Computed values

With PET-OMat-S (machine-learned potential), we obtain for ScAu2Sn (P4/mmm) a Hill-averaged shear modulus G_H of 26.08 GPa, a Hill-averaged Young's modulus of 71.43 GPa, a C11 of 116.9 GPa, a C12 of 69.43 GPa, a C13 of 77.65 GPa and a C33 of 147.7 GPa.
With rVV10, we obtain for KPN2 (Fd-3m, cubic) a m_e* of 0.48 m_0.
With HSE06, we obtain for ScMnAsO (P4/nmm, tetragonal) ((001) plane strained biaxially by +0.5%) a volume per atom of 16.3 A^3/atom.
With PBEsol, we obtain for Pb2HfTiO6 (R3, rhombohedral) (remark: without LO-TO splitting) a top zone-centre optical mode of 662 cm-1.
With r2SCAN, we obtain for ScRhPtAu (Pmmm, orthorhombic) a wavenumber of the lowest-lying optical phonon at the Brillouin zone centre (negative if imaginary) of 92.58 cm-1.
Calculations on Ti2Nb2N3 (C2/m, monoclinic) with r2SCAN yield a volume per atom of 11.3 A^3/atom.
Calculations on TlLiCu2Br4 (I222, orthorhombic) with PET-OMAD-S (machine-learned potential) yield a wavenumber of the lowest-lying optical phonon at the Brillouin zone centre (negative if imaginary) of 15.24 cm-1.
With PBEsol, we obtain for IrRhIn2 (Fm-3m, cubic) a ΔE_f of -0.24 eV atom⁻¹.
With HSE06, we obtain for Cd2Ge2AsP3 (C2, monoclinic) (-2% [100] uniaxial strain) a wavenumber of the lowest-lying optical phonon at the Brillouin zone centre (negative if imaginary) of 60.27 cm-1.
Calculations on rock-salt SrO (Fm-3m) (-2.4% uniaxial strain along [111]) with PBEsol yield an elastic strain energy of 4.220 meV/atom and a longitudinal stress in uniaxial tension (+) or compression (−) of -3.147 GPa.
Calculations on LiAuH2 (R-3m) (+3% uniaxial strain along [0001]) with WC yield a volume per atom of 10.5 A^3/atom.
Calculations on Ge2S3Te (Pm) with optB88-vdW yield a ΔE_f of -0.23 eV atom⁻¹.
Calculations on FeAsF6 (R-3, rhombohedral) with r2SCANh (remark: not the ground state) yield a largest local spin magnetic moment μ_spin of 4.230 μ_B.
Calculations on Au5Cu (P-3m1, trigonal) with r2SCAN yield a theoretical density of 17.40 g cm⁻³, a mean nearest-neighbour (NN) spacing of 2.771 Å, a length of lattice vector a of 2.895 Å, a unit-cell edge length c of 13.79 Å and a mean bond length between the Au site and its 12 nearest neighbours of 2.889 Å.
Calculations on RbAgSe (P4/nmm, tetragonal) (with the lattice vectors of RbNaSe) with CAM-B3LYP yield a calculated VBM–CBM gap of 3.86 eV.
Calculations on SrPdMnSiGe (C2) with optB86b-vdW yield a near-Fermi-level density of states (DOS, window half-width ≈ 0.4 eV) of 0.628 states/eV per atom, a spin polarization P close to the Fermi level of 0.97 % and a largest local spin magnetic moment μ_spin of 2.891 μ_B.